At the r2SCAN+rVV10 level, wurtzite AlN with Y on 16.7% of the cation sites ((0001) film at -2% biaxial strain, one quasi-random Al40Y8N48 cell) shows a volume per cation of 22.29 Å^3, a c/a ratio of 1.632, a ū (cell-averaged internal parameter) of 0.3793 and a (σ_xx + σ_yy)/2 with z along the plane normal, tensile positive of -7.6 GPa.
At the r2SCAN+rVV10 level, tetragonal P42/nmc ZrO₂ with Mg substituting 3.12% of the cation sites and charge-compensating vacancies on 1.56% of the O sites (epitaxial constraint: polar phase (111), biaxial strain +1%, orientation of lowest energy for this phase, 1 SQS, Zr₃₁MgO₆₃) shows a volume per cation of 33.85 Å^3 and a (σ_xx + σ_yy)/2 with z along the plane normal, tensile positive of 2.4 GPa.
At the r2SCAN+rVV10 level, Pca2₁ Hf₀.₅Zr₀.₅O₂ with 12.5% Ga on cation sites, compensated by vacancies on 3.12% of O sites ((001) layer biaxially strained by +2%, one Hf₁₄Zr₁₄Ga₄O₆₂ quasirandom cell, no configurational averaging) (remark: the polar phase is strongly distorted) shows a volume per cation of 34.27 Å^3, a mean anion polar displacement (fluorite reference) of 0.173 Å and a (σ_xx + σ_yy)/2 with z along the plane normal, tensile positive of 6.8 GPa.
According to r2SCAN+rVV10, Pca2₁ HfO₂ with 3.12% Sr on cation sites, compensated by vacancies on 1.56% of O sites ((001) film, +1% biaxial strain, Hf₃₁SrO₆₃ SQS cell, homogeneous polarization switching with polar and spacer layers interchanged) has a volume per cation at the transition state of 34.25 Å^3 and a theoretical bandgap (at the transition state) of 4.02 eV.
At the r2SCAN+rVV10 level, Al₀.₇₅Sc₀.₂₅N, layered hexagonal, buckling suppressed by constraint, Ga dopant on 50% of cation sites (zero stress, one Ga₂₄Sc₁₂Al₁₂N₄₈ special quasirandom structure (SQS)) shows a volume per cation of 22.43 Å^3 and a c/a ratio of 1.309.
According to r2SCAN+rVV10, polar orthorhombic (Pca21) HfO2 with Ce on 6.25% of the cation sites ((111) film at -2% biaxial strain, one quasi-random Hf30Ce2O64 cell, uniform polarization reversal through the tetragonal structure) (remark: the tetragonal structure is distorted) has a volume per cation at the transition state of 33.62 Å^3 and a theoretical bandgap (at the transition state) of 2.56 eV.
At the r2SCAN+rVV10 level, layered hexagonal (held flat) AlN with Mg on 16.7% of the cation sites and Ta on 8.33% of the cation sites (clamped to the wurtzite phase's (0001) plane at -1% biaxial strain, one quasi-random Al36Mg8Ta4N48 cell) shows a volume per cation of 19.24 Å^3, a c/a ratio of 1.424 and a (σ_xx + σ_yy)/2 with z along the plane normal, tensile positive of -37.3 GPa.
According to r2SCAN+rVV10, HfO₂:Nd (6.25 cat%) in the monoclinic P21/c phase with compensating V_O on 1.56% of sites (epitaxial constraint: polar phase (001), biaxial strain -2%, orientation of lowest energy for this phase, 1 SQS, Hf₃₀Nd₂O₆₃) has a volume per cation of 33.69 Å^3 and a (σ_xx + σ_yy)/2 with z along the plane normal, tensile positive of -9.5 GPa.
At the r2SCAN+rVV10 level, Ga₀.₇₅Sc₀.₂₅N, layered hexagonal, buckling suppressed by constraint, In dopant on 12.5% of cation sites (zero stress, one Ga₃₀Sc₁₂In₆N₄₈ special quasirandom structure (SQS)) shows a volume per cation of 24.02 Å^3 and a c/a ratio of 1.336.
At the r2SCAN+rVV10 level, wurtzite AlN co-doped with Ca (16.7% of cation sites) and Ti (16.7% of cation sites) ((0001) layer biaxially strained by +1%, one Al₃₂Ca₈Ti₈N₄₈ quasirandom cell, no configurational averaging) shows a volume per cation of 23.55 Å^3, a c/a ratio of 1.538, a ū (cell-averaged internal parameter) of 0.3918 and a (σ_xx + σ_yy)/2 with z along the plane normal, tensile positive of 3.0 GPa.
According to r2SCAN+rVV10, scandium and niobium co-doped ZrO₂, antipolar orthorhombic phase (Pbca), at 12.5% and 12.5% of cation sites, respectively (zero stress, one Zr₂₄Sc₄Nb₄O₆₄ special quasirandom structure (SQS)) has a volume per cation of 33.05 Å^3.
According to r2SCAN+rVV10, B1-structure AlN with O at an anion-site fraction of 12.5% and charge-compensating cation vacancies at a cation-site fraction of 4.17% (fully relaxed Al₄₆N₄₂O₆ supercell) has a volume per cation of 16.30 Å^3.
According to r2SCAN+rVV10, non-polar orthorhombic (Pbcn) Hf0.5Zr0.5O2 with S on 3.12% of the anion sites (zero stress, one Hf₁₆Zr₁₆O₆₂S₂ special quasirandom structure (SQS)) has a volume per cation of 37.19 Å^3.
According to r2SCAN+rVV10, B1-phase GaN with Lu occupying 50% of cation sites (zero stress, one Ga₂₄Lu₂₄N₄₈ special quasirandom structure (SQS)) has a volume per cation of 23.25 Å^3.
According to r2SCAN+rVV10, hexagonal layered ZnO with the atomic layers fixed flat (epitaxially strained to the (0001) plane of the wurtzite phase at -1% biaxial strain) has a volume per cation of 21.65 Å^3, a c/a ratio of 1.536 and a (σ_xx + σ_yy)/2 with z along the plane normal, tensile positive of -26.8 GPa.
According to r2SCAN+rVV10, Pca2₁ ZrO₂ with 3.12% C on the cation sites (zero stress, one Zr₃₁CO₆₄ special quasirandom structure (SQS)) has a volume per cation of 33.94 Å^3 and a mean anion polar displacement (fluorite reference) of 0.273 Å.
According to r2SCAN+rVV10, polar orthorhombic HfO₂ (S.G. 29, Pca21), 3.12% O site vacancies, uncompensated (epitaxial (111) film, in-plane biaxial strain of -2%, Hf₃₂O₆₂ supercell) has a volume per cation of 32.13 Å^3, a mean anion polar displacement (fluorite reference) of 0.317 Å and a (σ_xx + σ_yy)/2 with z along the plane normal, tensile positive of -9.0 GPa.
At the r2SCAN+rVV10 level, polar orthorhombic (Pca21) Hf0.5Zr0.5O2 with Sn on 6.25% of the cation sites (stress-free, one quasi-random Hf15Zr15Sn2O64 cell) shows a volume per cation of 33.51 Å^3 and a mean anion polar displacement (fluorite reference) of 0.280 Å.
According to r2SCAN+rVV10, Sc,Ta-codoped polar orthorhombic ZrO₂ (Pca2₁) with 6.25% Sc and 6.25% Ta on the cation sites (fully relaxed, one Zr₂₈Sc₂Ta₂O₆₄ SQS, uniform shift-across (SA) switching path through Pbcm, O passing through the cation planes) has a volume per cation at the transition state of 32.82 Å^3 and a theoretical bandgap (at the transition state) of 4.20 eV.
According to r2SCAN+rVV10, Pca2₁ HfO₂ with 12.5% La on cation sites, compensated by vacancies on 3.12% of O sites ((111) layer biaxially strained by 0%, one Hf₂₈La₄O₆₂ quasirandom cell, no configurational averaging) has a volume per cation of 34.52 Å^3, a mean anion polar displacement (fluorite reference) of 0.217 Å and a (σ_xx + σ_yy)/2 with z along the plane normal, tensile positive of 0.0 GPa.
According to r2SCAN+rVV10, polar orthorhombic Hf₀.₅Zr₀.₅O₂ (No. 29) with 9.38% of the anions replaced by N and 4.69% of the O sites vacant to balance charge (zero stress, one Hf₁₆Zr₁₆O₅₅N₆ special quasirandom structure (SQS)) (remark: a more distorted form of the stress-free polar phase is lower) has a volume per cation of 33.63 Å^3 and a mean anion polar displacement (fluorite reference) of 0.216 Å.
At the r2SCAN+rVV10 level, Pca2₁ Hf₀.₅Zr₀.₅O₂ with 6.25% Ce on the cation sites (Hf₁₅Zr₁₅Ce₂O₆₄ SQS (one configuration), (111) film strained biaxially by -1%, collective polarization reversal, anions crossing the cation planes, Pbcm-mediated) shows a volume per cation at the transition state of 33.05 Å^3 and a theoretical bandgap (at the transition state) of 2.40 eV.
At the r2SCAN+rVV10 level, Pca2₁ HfO₂ with 3.12% Be on cation sites, compensated by vacancies on 1.56% of O sites (fully relaxed, one Hf₃₁BeO₆₃ SQS, uniform shift-across (SA) switching path through Pbcm, O passing through the cation planes) shows a volume per cation at the transition state of 32.17 Å^3 and a theoretical bandgap (at the transition state) of 3.72 eV.
At the r2SCAN+rVV10 level, monoclinic (P21/c) ZrO2 (clamped to the polar phase's (111) plane at -1% biaxial strain, in its own lowest orientation) (remark: the monoclinic phase is strongly distorted) shows a volume per cation of 35.21 Å^3 and a (σ_xx + σ_yy)/2 with z along the plane normal, tensile positive of 0.3 GPa.
According to r2SCAN+rVV10, HfO₂, o-phase, Pbca, antipolar (pinned to the (001) surface mesh of the polar phase at +2% biaxial strain, own lowest-energy film orientation) has a volume per cation of 33.56 Å^3 and a (σ_xx + σ_yy)/2 with z along the plane normal, tensile positive of 8.0 GPa.
At the r2SCAN+rVV10 level, wurtzite Al0.75Sc0.25N with La on 8.33% of the cation sites ((0001) film at +2% biaxial strain, one quasi-random Al32Sc12La4N48 cell, uniform polarization reversal through the layered hexagonal structure) shows a volume per cation at the transition state of 22.35 Å^3, an axial ratio c/a of the saddle-point configuration of 1.364 and a theoretical bandgap (at the transition state) of 1.81 eV.
At the r2SCAN+rVV10 level, wurtzite AlN with Mg on 12.5% of the cation sites and Zr on 12.5% of the cation sites (stress-free, one quasi-random Al36Mg6Zr6N48 cell) shows a volume per cation of 22.38 Å^3, a c/a ratio of 1.556 and a ū (cell-averaged internal parameter) of 0.3905.
According to r2SCAN+rVV10, wurtzite Al₀.₆₇Sc₀.₃₃N with Ca on 12.5% of the cation sites and compensating vacancies on 4.17% of the N sites (zero stress, one Al₂₆Sc₁₆Ca₆N₄₆ special quasirandom structure (SQS)) has a volume per cation of 24.27 Å^3, a c/a ratio of 1.448 and a ū (cell-averaged internal parameter) of 0.4235.
According to r2SCAN+rVV10, B-substituted wurtzite GaN (8.33% cation-site substitution) (stress-free, single Ga₄₄B₄N₄₈ special quasirandom structure, lowest-barrier path found without constraints for polarization reversal in 48 formula units) has a volume per cation at the transition state of 22.14 Å^3, an axial ratio c/a of the saddle-point configuration of 1.656 and a theoretical bandgap (at the transition state) of 2.40 eV.
According to r2SCAN+rVV10, the tetragonal P42/nmc phase of HfO₂ with Y (6.25% of cation sites) and Sc (6.25% of cation sites), charge-balanced by vacancies on 3.12% of the O sublattice (zero stress, one Hf₂₈Y₂Sc₂O₆₂ special quasirandom structure (SQS)) (remark: the tetragonal cell is distorted, and is tetragonal only on average) has a volume per cation of 33.19 Å^3.
At the r2SCAN+rVV10 level, antipolar orthorhombic (Pbca) ZrO2 with Al on 3.12% of the cation sites, Sc on 3.12% of the cation sites and compensating vacancies on 1.56% of the O sites (stress-free, one quasi-random Zr30AlScO63 cell) shows a volume per cation of 33.46 Å^3.
At the r2SCAN+rVV10 level, polar orthorhombic Hf₀.₅Zr₀.₅O₂ (space group Pca2₁) ((001) layer biaxially strained by 0%, one Hf₁₆Zr₁₆O₆₄ quasirandom cell, no configurational averaging) shows a volume per cation of 33.49 Å^3, a mean anion polar displacement (fluorite reference) of 0.287 Å and a (σ_xx + σ_yy)/2 with z along the plane normal, tensile positive of 0.0 GPa.